We ran r2SCAN on Pb_Ga in monoclinic AgZnGaTe3 (Cm, no. 8) (Pb doping level: 16.7%) and found that its unit-cell edge length a is 14.63 Å, its unit-cell parameter b is 4.425 Å, its c is 6.312 Å, its average distance from the impurity site to the 4 nearest atoms is 2.980 Å and its per-atom volume change ΔV/V0 is 2.385 %.

When vanadium substituting for Ti in cubic TiMnPtAl (F-43m, no. 216) (substituted fraction x = 1/8) is calculated with PBEsol, the substitution energy E_sub is 1.07 eV.

We ran HSEsol on the (110) surface of tetragonal YScN2 (I41/amd, no. 141) (16.6 Å thin film) and found that its EA is 2.29 eV.

When tetragonal Sr4CaS5 (I4/mmm, no. 139) is calculated with PBEsol (remark: without LO-TO splitting), the highest-frequency Γ mode without LO–TO splitting is 288 cm^-1.

We ran SG4 on the (010) surface of V5Ru6Zn (Cmmm) (6.3 Å film) and found that its work function φ is 4.87 eV.

When Pb_Ir in double perovskite Ba2LuIrO6 (substituted fraction x = 1/4) is calculated with vdW-DF-C09 (remark: doubtful: it includes the strain energy of another functional's geometry), the substitution energy E_sub is 1.58 eV.

We ran PBEsol on the (001) surface of monoclinic GdBiO4 (P21/c, no. 14) (11.6 Å thin film) and found that its largest local spin magnetic moment μ_spin is 6.846 Bohr magnetons.

When a free-standing 2D crystal of PtTeSe4 is calculated with r2SCAN, the unit-cell edge length a is 3.807 Å, the unit-cell parameter b is 6.590 Å and the separation of the outermost nuclei along the surface normal is 3.151 Å.

When the (001) surface of PtAu5Cu6 (Immm) (17.7 Å film) is calculated with r2SCAN+SOC, the work function φ is 4.89 eV.

We ran SCAN on V_Y^{×} in rhombohedral YInSe3 (R3c, no. 161) (30-atom simulation cell, with respect to the elemental phases) (remark: doubtful: it includes the strain energy of another functional's geometry) and found that its defect formation energy is 6.80 eV.

We ran BLYP on orthorhombic Sr2Ni4Mg3Zn3 (Cmmm, no. 65) and found that its formation energy from the elements is -0.27 eV atom⁻¹.

When the (100) surface of tetragonal CaPtCuGa2 (I-4m2, no. 119) (8.2 Å thin film) is calculated with vdW-DF-cx (remark: doubtful: it includes the strain energy of another functional's geometry), the surface energy σ is 1.22 J/m².

We ran PBEsol on orthorhombic Ru4IrPtNi2Al8 (Fmm2, no. 42) and found that its electronic density of states near the Fermi level (within about 0.4 eV) is 0.293 states/eV per atom and its energy of mixing ΔE_mix (reference states: Ru2PtNiAl4 and Ru2IrNiAl4, both in space group Pmm2) is 1.279 meV atom⁻¹.

When Pd substituting for Ge in Ge2As2Te5 (P-3m1) (1 in 8) is calculated with HSE06, the calculated largest gap near EF is 0.275 eV and the calculated E_LUMO − E_HOMO is 0.000 eV.

When Ir2I5Br (Cm) is calculated with r2SCAN+rVV10 (remark: doubtful), the average electron effective mass is 0.85 mₑ.

When Ca substituting for Mg (site 1 of 5) in Mg12PdIn3 (P4/mmm) (8.33% Ca) is calculated with r2SCAN, the electronic density of states near the Fermi level (within about 0.4 eV) is 0.399 states/eV per atom.

When Ru_Y^{×} in cubic LaYRu4 (F-43m, no. 216) (24-atom supercell) is calculated with PBEsol, the electronic density of states near the Fermi level (within about 0.4 eV) is 1.427 states/eV per atom.

We ran sX-LDA on the (110) surface of Al2SbBi (I-42d) (4.4 Å film) and found that its EA is 3.72 eV.

When the (110) surface of orthorhombic HgZn2S3 (Cmc21, no. 36) (7.6 Å thin film) is calculated with HSE06, the EA is 3.82 eV.

We ran PET-OMat-S (machine-learned potential) on a neutral C-on-Si antisite (site 2 of 7) in Sn8Si7C (Cm) (48-atom cell, from the pure elements) and found that its defect formation energy is 1.87 eV.

When the (001) surface of monoclinic Ag2Zn8Ga (C2/m, no. 12) (19.0 Å thin film) is calculated with r2SCAN+rVV10, the surface energy σ is 1.20 J/m².

When the (110) surface of Ti2MoPd (Fm-3m) (8.8 Å film) is calculated with PET-MAD-S 1.6 (machine-learned potential), the surface energy σ is 2.53 J/m².

When P substituting for S in SrCuSF (P4/nmm) (1 in 8) is calculated with r2SCAN, the substitution energy E_sub is 1.48 eV.

When Co4Ni (Immm) is calculated with PBEsol, the unit-cell edge length a is 2.443 Å, the unit-cell parameter b is 3.486 Å, the c is 12.22 Å, the ρ is 9.396 g/cc, the nearest-neighbor distance averaged over all atoms is 2.433 Å and the shortest interatomic distance is 2.431 Å.

We ran r2SCAN on V_Ti^{×} in trigonal Hf3Ti3Ge2Si (P31m, no. 157) (27-atom supercell) and found that its mean outward relaxation of the nearest neighbours around the defect is -0.026 Å and its largest displacement of a host atom is 0.225 Å.

We ran optPBE-vdW on tetragonal HfPtNiZn (I-4m2, no. 119) and found that its electronic density of states near the Fermi level (within about 0.4 eV) is 0.503 states/eV per atom.

When a free-standing 2D crystal of monoclinic W2Mo3S6Se4 (Cm, no. 8) (thickness of 2 layers) is calculated with optB88-vdW, the EA is 4.18 eV.

We ran SCAN on a neutral Cu interstitial in Mg2STe (R3m) (64-atom cell, from the pure elements) (remark: doubtful: it includes the strain energy of another functional's geometry) and found that its defect formation energy is 2.34 eV.

We ran PBEsol on the (001) surface of monoclinic CoPtSi2 (P21, no. 4) (9.4 Å thin film) and found that its surface energy σ is 1.42 J/m².

When Au2AgInSb (P3m1) is calculated with HSE06, the electronic density of states near the Fermi level (within about 0.2 eV) is 0.321 states/eV per atom.

We ran PET-OMat-S (machine-learned potential) on orthorhombic Nb8RuAl3C4 (Imm2, no. 44) and found that its arithmetic mean of the Voigt and Reuss shear moduli is 89.06 GPa, its Young's modulus E in the Hill approximation is 228.8 GPa and its Poisson's ratio (Hill) is 0.285.

We ran WC on the (110) surface of tetragonal Y2CoAl (P4/mmm, no. 123) (7.2 Å thin film) and found that its work function φ is 3.10 eV.